DFT results

## Ga2Fe6TiGe4 (P6/mmm, hexagonal)
DFT (r2SCAN) results
volume: 13.7 Å^3/atom

## defect chalcopyrite In2ZnTe4
rev-vdW-DF2 results
volume: 33.8 Å^3/atom

## Li5SeBr3 (P3m1, trigonal)
DFT (PBE) results
volume: 23.4 Å^3/atom

## Mn10Tb3Na23O36 (P1, triclinic)
r²SCAN+U results
volume: 10.8 Å^3/atom

## LiB (R-3m, rhombohedral)
DFT (r2SCAN) results
volume: 12.9 Å^3/atom

## NiZnS2 (Pc, monoclinic)
r²SCAN+rVV10 results
volume: 18.2 Å^3/atom

## CuKS (Pnma, orthorhombic)
r²SCAN+rVV10 results
volume: 28.6 Å^3/atom

## BaTi2SnO6 (P4mm)
DFT (r2SCAN) results
volume: 13.9 Å^3/atom

## NbNaCs2F6 (Fm-3m, cubic)
DFT (r2SCAN) results
volume: 17.5 Å^3/atom

## Pa2Pb2Ba2O11 (Amm2, orthorhombic)
DFT (r2SCAN) results
volume: 18.3 Å^3/atom

## Li3I2Br (P42/mmc)
DFT (PBE) results
volume: 38.4 Å^3/atom

## OsLa4BrCl3 (P-1, triclinic)
HSEsol results
volume: 30.9 Å^3/atom

## Cu2Rh4P3 (P-3m1, trigonal)
DFT (r2SCAN) results
volume: 13.7 Å^3/atom

## ReF6 (I4/m, tetragonal)
DFT (r2SCAN) results
volume: 17.3 Å^3/atom

## Ir2Fe3 (I4/mmm, tetragonal)
DFT (r2SCAN) results
volume: 13.2 Å^3/atom

## K2LiAlP2 (Ibam)
DFT (r2SCAN) results
volume: 23.0 Å^3/atom

## PbK2Cl6 (P21/c, monoclinic)
DFT (r2SCAN) results
volume: 29.8 Å^3/atom

## Cu2GdK3S4 (R-3m, rhombohedral)
DFT (r2SCAN) results
volume: 23.4 Å^3/atom

## Bi4FeNa4As (I4/mmm, tetragonal)
DFT (PBE) results
volume: 27.0 Å^3/atom

## CoCrO5P (C2/c, monoclinic)
r²SCANh results
volume: 10.7 Å^3/atom

## Fe2Si (P-3m1, trigonal)
DFT (r2SCAN) results
volume: 10.6 Å^3/atom

## Y3RhTe4 (Cc)
r²SCAN+rVV10 results
volume: 26.4 Å^3/atom

## Mg3LiS2Br3 (P3m1, trigonal)
r²SCAN+rVV10 results
volume: 21.7 Å^3/atom

## TaTiO4 (Cmmm, orthorhombic)
r²SCAN+rVV10 results
volume: 11.1 Å^3/atom

## FeNa5S4 (I-42m, tetragonal)
DFT (r2SCAN) results
volume: 23.2 Å^3/atom

## Sc2B3C5 (Pmc21, orthorhombic)
DFT (PBE) results
volume: 9.1 Å^3/atom

## SnCo2U (Fm-3m, cubic)
DFT (r2SCAN) results
volume: 17.1 Å^3/atom

## Fe2CoNiSe8 (P21/c, monoclinic)
r²SCAN+rVV10 results
volume: 16.6 Å^3/atom

## ZnCs4O3 (C2/c, monoclinic)
DFT (PBE) results
volume: 28.2 Å^3/atom

## MoHg3O4 (C2/m, monoclinic)
r²SCAN+D4 results
volume: 18.9 Å^3/atom

## RbMnP (P4/nmm)
hybrid DFT (HSE06) results
volume: 25.7 Å^3/atom

## TaZrC2 (R-3m, rhombohedral)
DFT (r2SCAN) results
volume: 12.0 Å^3/atom